First-principles data

We ran r2SCAN meta-GGA on In4PNSb2 (space group R3m) and found that its density of states within about 0.2 eV of the Fermi level is 0.154 states/eV per atom.
When ZrNiAgAl (space group P-6m2) is calculated with HSE06 hybrid DFT, the density of states within about 0.2 eV of the Fermi level is 0.430 states/eV per atom.
When IrCoAl2 (space group Fm-3m) (in the IrRhAl2 lattice) is calculated with optB88-vdW, the density of states within about 0.2 eV of the Fermi level is 0.454 states/eV per atom, the mean Fermi velocity is 3.655 10⁵ m/s, the spin polarisation near the Fermi level is 36.42 % and the largest spin moment on one atom is 0.249 μB.
We ran GGA-PBEsol on V2Mn (space group I4/mmm) (-0.5% isotropic strain within the (110) plane) and found that its density of states within about 0.2 eV of the Fermi level is 0.478 states/eV per atom, its mean Fermi velocity is 5.309 10⁵ m/s, its energy relative to the unstrained cell is 0.680 meV/atom and its mean in-plane stress, positive in tension is -1.877 GPa.
When CaYSe2 (space group P4/mmm) is calculated with M06-SX, the density of states within about 0.2 eV of the Fermi level is 0.217 states/eV per atom and the mean Fermi velocity is 10.96 10⁵ m/s.
When Ta2GeC (space group P6_3/mmc) is calculated with HSE06 hybrid DFT, the density of states within about 0.2 eV of the Fermi level is 0.230 states/eV per atom, the shear modulus (Hill average) is 120.4 GPa, the Young's modulus (Hill average) is 307.1 GPa, the elastic constant C11 is 339.8 GPa, the elastic constant C12 is 160.3 GPa and the elastic constant C13 is 178.9 GPa.
When C49 TiSi2 (space group Cmcm) is calculated with DFT-LDA, the density of states within about 0.2 eV of the Fermi level is 0.267 states/eV per atom.
We ran vdW-DF on BaAgCuSi (space group R3m) and found that its density of states within about 0.2 eV of the Fermi level is 0.399 states/eV per atom and its mean Fermi velocity is 5.829 10⁵ m/s.
We ran r2SCAN meta-GGA on Ni6AlSi (space group P4/mmm) and found that its density of states within about 0.2 eV of the Fermi level is 0.584 states/eV per atom, its spin polarisation near the Fermi level is -65.80 % and its largest spin moment on one atom is 0.251 μB.
We ran AM05 on Cu2Pt (space group Cmcm) and found that its density of states within about 0.2 eV of the Fermi level is 0.308 states/eV per atom.
We ran r2SCAN meta-GGA on molybdenum monoarsenide (space group P-6m2) (in the MoP lattice) and found that its density of states within about 0.2 eV of the Fermi level is 0.369 states/eV per atom and its mean Fermi velocity is 6.353 10⁵ m/s.
When Ti3NbCN3 (space group P4/mmm) (in the Ti3HfCN3 lattice) is calculated with r2SCAN meta-GGA, the density of states within about 0.2 eV of the Fermi level is 0.404 states/eV per atom.
We ran rev-vdW-DF2 on Ta3RuN4 (space group P-6m2) and found that its density of states within about 0.2 eV of the Fermi level is 0.480 states/eV per atom.
When WTi2VC4 (space group Pmm2) (in the WMo2VC4 lattice) is calculated with LAK, the density of states within about 0.2 eV of the Fermi level is 0.772 states/eV per atom.
When Ti3Rh (space group Pm-3n) is calculated with HISS, the density of states within about 0.2 eV of the Fermi level is 0.873 states/eV per atom.
We ran GGA-PBEsol on Sc3Sb2Se (space group P-3m1) (in the Y3Sb2Se lattice) and found that its density of states within about 0.2 eV of the Fermi level is 0.461 states/eV per atom, its Drude plasma energy (mean over directions) is 3.083 eV, its Drude plasma energy (in the basal plane) is 3.292 eV, its Drude plasma energy (along c) is 2.617 eV, its resistivity times mean free path, ρλ (mean over directions) is 25.13 10⁻¹⁶ Ω m² and its resistivity times mean free path, ρλ (in the basal plane) is 22.22 10⁻¹⁶ Ω m².
We ran HSE06 hybrid DFT on Pt2CuGa2 (space group P-3m1) and found that its density of states within about 0.2 eV of the Fermi level is 0.330 states/eV per atom.
We ran optB88-vdW on Ba2TaO4 (space group I4/mmm) (under 2 GPa pressure) and found that its density of states within about 0.2 eV of the Fermi level is 0.332 states/eV per atom.
When CoPt8 (space group I4/mmm) is calculated with HSEsol, the density of states within about 0.2 eV of the Fermi level is 0.613 states/eV per atom, the spin polarisation near the Fermi level is 1.48 % and the largest spin moment on one atom is 2.486 μB.
We ran rSCAN on Ba2CuZnAl2 (space group P-6m2) and found that its density of states within about 0.2 eV of the Fermi level is 0.919 states/eV per atom.
When HfZnNiAl (space group F-43m) is calculated with GGA-PBEsol, the density of states within about 0.2 eV of the Fermi level is 0.369 states/eV per atom, the mean Fermi velocity is 6.043 10⁵ m/s, the shear modulus (Hill average) is 48.97 GPa, the Young's modulus (Hill average) is 132.2 GPa, the elastic constant C11 is 185.9 GPa and the elastic constant C12 is 126.6 GPa.
When Ti2Zr2GeSi (space group P4mm) is calculated with HISS (remark: doubtful: the average over energy may be far from the value at the Fermi level itself, and can even change the other way), the density of states within about 0.2 eV of the Fermi level is 0.615 states/eV per atom.
When Sn2Si2CGe3 (space group Amm2) (under 8 GPa pressure) is calculated with DFT-LDA, the density of states within about 0.2 eV of the Fermi level is 0.141 states/eV per atom.
We ran r2SCAN meta-GGA on Ca3Ir2Au (space group P4/mmm) (remark: doubtful) and found that its density of states within about 0.2 eV of the Fermi level is 0.279 states/eV per atom.
When ZnPd2Cu (space group Fm-3m) (-0.8% biaxial strain in the (110) plane) is calculated with GGA-PBEsol, the density of states within about 0.2 eV of the Fermi level is 0.172 states/eV per atom, the mean Fermi velocity is 9.617 10⁵ m/s, the energy relative to the unstrained cell is 1.721 meV/atom and the mean in-plane stress, positive in tension is -2.626 GPa.
When ScCu4In (space group F-43m) (uniaxial [001] strain of +2.4%, laterally clamped) is calculated with r2SCAN meta-GGA, the density of states within about 0.2 eV of the Fermi level is 0.102 states/eV per atom, the energy relative to the unstrained cell is 4.946 meV/atom and the uniaxial stress, positive in tension is 4.467 GPa.
When AlB3N3As (space group R3m) is calculated with r2SCAN meta-GGA, the density of states within about 0.2 eV of the Fermi level is 0.100 states/eV per atom.
We ran HSE06 hybrid DFT on HfMg5 (space group Cmmm) and found that its density of states within about 0.2 eV of the Fermi level is 0.456 states/eV per atom.
We ran GGA-PBEsol on TaWV2C4 (space group P3m1) and found that its density of states within about 0.2 eV of the Fermi level is 0.795 states/eV per atom, its shear modulus (Hill average) is 155.6 GPa, its Young's modulus (Hill average) is 402.4 GPa, its elastic constant C11 is 551.6 GPa, its elastic constant C12 is 192.9 GPa and its elastic constant C13 is 172.6 GPa.
We ran HSE06 hybrid DFT on RuRh2Pt (space group I-4m2) (uniaxially strained by +1.5% along [001]) and found that its density of states within about 0.2 eV of the Fermi level is 0.881 states/eV per atom, its mean Fermi velocity is 5.803 10⁵ m/s, its energy relative to the unstrained cell is 3.074 meV/atom and its uniaxial stress, positive in tension is 4.858 GPa.
When CoInSi (space group P2_1/m) (+3% isotropic strain within the (010) plane) is calculated with GGA-PBEsol, the density of states within about 0.2 eV of the Fermi level is 0.538 states/eV per atom, the energy relative to the unstrained cell is 17.26 meV/atom and the mean in-plane stress, positive in tension is 5.650 GPa.
We ran rVV10 on Mn2Ga2S5 (space group P-3m1) (remark: not the ground state; doubtful) and found that its density of states within about 0.2 eV of the Fermi level is 0.277 states/eV per atom.